{"compound": "trigonal ZrScMgN3", "space_group": "P3_112, trigonal", "method": "HSE06 hybrid DFT", "computed band gap Eg [eV]": 1.58}